{"compound": "W3MoS4Te4", "space_group": "Pm", "system": "neutral S vacancy defect (site 4 of 4), calculated in a cell of 24 atoms", "method": "DFT-PBE", "remark": "doubtful", "electronic DOS in a window of about ±0.4 eV centered on the Fermi energy [states/eV per atom]": 0.351}
{"compound": "CsRbPdBr5Cl", "space_group": "Imm2", "method": "PET-OMAD-S+D3(BJ) (machine-learned potential)", "formation energy [eV atom⁻¹]": -1.29}
{"compound": "WSSe", "space_group": "Cm", "system": "two-dimensional (2D) nanosheet, 1 ML", "method": "optB88-vdW", "valence band maximum below the vacuum level [eV]": 5.75}
{"compound": "1T-HfSe2", "space_group": "P-3m1", "method": "PET-OMat-S+D3(BJ) (machine-learned potential)", "atomic volume [Å³/atom]": 24.3}
{"compound": "Ag8S3O", "space_group": "F-43m", "method": "HSEsol", "theoretical bandgap energy [eV]": 2.10}
{"compound": "SnSSe", "space_group": "P6_3mc", "system": "substitutional As impurity at the Se site, at a (0001) biaxial strain of +0.75% (ordered structure's axes), site fraction 1/8", "method": "r²SCAN+D3(BJ)", "remark": "doubtful: it includes the strain energy of another functional's geometry", "substitution energy [eV]": 1.89}
{"compound": "ZrTiGe2Si2 (100)", "space_group": "C2", "system": "8.7 Å thin film", "method": "DFT (LDA)", "electronic DOS in a window of about ±0.2 eV centered on the Fermi energy [states/eV per atom]": 0.525}
{"compound": "Ta4Nb2CN2", "space_group": "P1", "method": "DFT (r2SCAN)", "electronic DOS in a window of about ±0.4 eV centered on the Fermi energy [states/eV per atom]": 0.306, "mixing enthalpy with respect to Cm Ta4Nb2N3 and Cm Ta4Nb2C3 [meV per atom]": -29.08}
{"compound": "PtNiSi2", "space_group": "Pmc21", "system": "(010) surface, 11.7 Å film", "method": "DFT (LDA)", "remark": "doubtful: it includes the strain energy of another functional's geometry", "surface energy γ [J/m2]": 2.57}
{"compound": "AgCuAs2Te2 (100)", "space_group": "Pmn2_1", "system": "4.4 Å thin film", "method": "DFT-PBE", "remark": "doubtful: the gap is so narrow that the bands may be crossed or inverted", "theoretical direct gap Eg,dir [eV]": 0.106}
{"compound": "LaCoSi", "space_group": "P4/nmm", "system": "(100) surface, 6.0 Å film", "method": "DFT (LDA)", "remark": "doubtful: it includes the strain energy of another functional's geometry", "surface energy γ [J/m2]": 1.47}
{"compound": "ordered AlSe0.5S0.5 (100)", "space_group": "Pmn2_1", "system": "7.5 Å thin film", "method": "DFT (LDA)", "remark": "doubtful: it includes the strain energy of another functional's geometry", "surface energy γ [J/m2]": 0.70}